Computed values

amorphous InGaZnO4 surface at a coverage of 6.9 OH per nm², C atom (bonded to 3 H and N; one of 4 alike) of intact adsorbed SiMe2(NMe2)2, adsorbed at an areal density of 0.86/nm²; r2SCAN ΔSCF on r2SCAN+rVV10 geometries (remark: not checked against measurements; one small patch, and a learned potential made the glass; the surface is metastable, as it has a lower form; a bond of the surface opens); change in C 1s binding energy from that of C bonded to one N and 3 H in bis(dimethylamino)dimethylsilane vapour: -0.50 eV; C 1s XPS binding energy shift due to initial-state effects, relative to C attached to 3 H and N in bis(dimethylamino)dimethylsilane (BDMADMS) vapor: 0.42 eV; final-state screening contribution to the C 1s core-level shift vs C bound to 3 H and one N in gaseous bis(dimethylamino)dimethylsilane: -0.92 eV
dried amorphous SiO2, with strained, exposed Si and 1.4 free OH per nm², C atom (in CF2; bonded to 2 F, and to O and Si of the surface) of reacted CF2 (inserted into a surface Si-O bond), coverage 0.69 per nm²; PBEsol ΔSCF on r2SCAN+rVV10 geometries (remark: not checked against measurements; one small patch, and a learned potential made the glass; the surface is metastable, as it has a lower form; other products may be lower); C 1s core-level shift with respect to C bound to 2 F atoms in gaseous CF2: -1.75 eV
bare W(110), C atom (in C4H4; bonded to H and 2 C, and to 2 W of the surface) of reacted thiophene (split into C4H4 (on W) and S (on W)), coverage 0.88 per nm²; PBEsol ΔSCF on r2SCAN+rVV10 geometries (remark: not checked against measurements; other products may be lower); core-level C 1s binding-energy shift (relative to C bonded to H and 2 C in gaseous thiophene, after adding the adsorbate-free surface's work function): -1.15 eV
pristine monoclinic ZrO2(-111), C atom (bonded to O and 2 C, and to O of the surface) of intact adsorbed hexafluoroacetylacetone (enol), adsorbed at an areal density of 0.75/nm²; HSE06 ΔSCF on r2SCAN+rVV10 geometries (remark: not checked against measurements; at best metastable, as a reacted form is lower); C 1s ΔBE (ref. C in gas-phase hfacH, bonded to O and 2 C, bonds to non-H atoms 1.31, 1.36 and 1.52 Å): -0.52 eV
bare RuAl(110) surface, C atom (bonded to 3 H and O; C-O 1.40 Å) of intact adsorbed Ti(OMe)4, adsorbed at an areal density of 1.00/nm²; PBEsol ΔSCF on r2SCAN+rVV10 geometries (remark: not checked against measurements); core-level C 1s binding-energy shift (relative to C bonded to 3 H and O in gaseous Ti(OMe)4, after adding the adsorbate-free surface's work function): -1.33 eV
bare Cu(111), C atom (in C6H18N3Ti; bonded to 3 H and N; one of 6 alike) of the adsorbed product of the step Ti(NMe2)4 → Ti(NMe2)3* + NMe2*, coverage 1.14 per nm²; r2SCAN ΔSCF on r2SCAN+rVV10 geometries (remark: not checked against measurements; the product may have lower forms); C 1s binding energy shift with respect to C bound to 3 H and one N in gas-phase TDMAT (work function of the adsorbate-free surface added): -0.49 eV; initial-state part of the C 1s shift (relative to C bonded to 3 H and N in gaseous Ti(NMe2)4, after adding the adsorbate-free surface's work function): 1.51 eV; final-state (screening) part of the C 1s shift (relative to C bonded to 3 H and N in gaseous Ti(NMe2)4, after adding the adsorbate-free surface's work function): -2.00 eV
H-terminated Si0.5Ge0.5(100)-(2×1) (one H per dimer atom), C atom (in C5H13AlO; bonded to H, O and 2 C) of reacted AlMe2(OiPr) (inserted into a surface Ge-Si bond), adsorbed at an areal density of 0.82/nm²; PBEsol ΔSCF on r2SCAN+rVV10 geometries (remark: not checked against measurements; one random arrangement of the alloy; other products may be lower; less sure, as electrons probably drifted into a level that the hole pulls down); shift in carbon 1s binding energy from that of carbon bonded to H, O and 2 C in an isolated AlMe2(OiPr) molecule: -0.19 eV
hydroxyl-terminated α-Al2O3(0001) at a bridging OH coverage of 15.3 nm⁻², C atom (in C6H16HfN2; bonded to 3 H and N; one of 2 alike) of the adsorbed product of the step O-H* + O-Hf(NEtMe)3* → (O)2Hf(NEtMe)2* + HNEtMe (earlier: Hf(NEtMe)4 binds at O-H and loses NEtMe as HNEtMe), adsorbed at an areal density of 0.73/nm²; r2SCAN ΔSCF on r2SCAN+rVV10 geometries (remark: not checked against measurements; the product may have lower forms); C 1s CLS (reference: C bound to 3 H and 1 N in gas-phase TEMAHf): -1.08 eV; initial-state C 1s binding energy shift with respect to C bound to 3 H and N in gaseous TEMAH: -0.44 eV; contribution of final-state effects to the C 1s XPS shift relative to carbon bonded to 3 H and N in gaseous tetrakis(ethylmethylamido)hafnium: -0.64 eV
hydroxylated monoclinic HfO2(-111) surface (2.3 terminal OH/nm², 2.3 bridging OH/nm²), C atom (in C8H13HfO; bonded to 3 H and Hf, and to Hf of the surface) of the adsorbed product of the step O-H* + Hf(MeCp)2Me(OMe) → O-Hf(MeCp)Me(OMe)* + MeCpH, adsorbed at an areal density of 0.76/nm²; PBEsol ΔSCF on r2SCAN+rVV10 geometries (remark: not checked against measurements; the product may have lower forms); core-level C 1s binding-energy shift (relative to C bonded to 3 H and Hf in gaseous Hf(MeCp)2Me(OMe)): 0.12 eV
OH-terminated 4H-SiC(0001) (one OH per surface Si atom), C atom (in C8H26N4Zr; bonded to 3 H and N; one of 8 alike) of reacted Zr(NMe2)4 (turned into C8H26N4Zr (with H2 from the slab, on O)), adsorbed at an areal density of 1.02/nm²; HSE06 ΔSCF on r2SCAN+rVV10 geometries (remark: not checked against measurements; an idealized termination; other products may be lower); core-level shift (CLS) of C 1s relative to C with 3 H and one N as bonded neighbours in the isolated Zr(NMe2)4 molecule: -0.58 eV
bare Ru(0001) surface, C atom (bonded to 3 C and Pt) of intact adsorbed Pt(MeCp)Me3, adsorbed at an areal density of 0.99/nm²; r2SCAN ΔSCF on r2SCAN+rVV10 geometries (remark: not checked against measurements; partly dissociated, with a bond stretched by over 18%; at best metastable, as a reacted form is lower); core-level C 1s binding-energy shift (relative to C bonded to 3 C and Pt in gaseous Pt(MeCp)Me3, after adding the adsorbate-free surface's work function): -1.03 eV; initial-state part of the C 1s shift (relative to C bonded to 3 C and Pt in gaseous Pt(MeCp)Me3, after adding the adsorbate-free surface's work function): 1.43 eV; final-state (screening) part of the C 1s shift (relative to C bonded to 3 C and Pt in gaseous Pt(MeCp)Me3, after adding the adsorbate-free surface's work function): -2.46 eV
bare TiN(100), C atom (bonded to 3 H and C) of intact adsorbed Pt(MeCp)Me3, coverage 0.86 per nm²; PBEsol ΔSCF on r2SCAN+rVV10 geometries (remark: not checked against measurements; partly dissociated, with a bond stretched by over 18%); core-level C 1s binding-energy shift (relative to C bonded to 3 H and C in gaseous Pt(MeCp)Me3, after adding the adsorbate-free surface's work function): -2.28 eV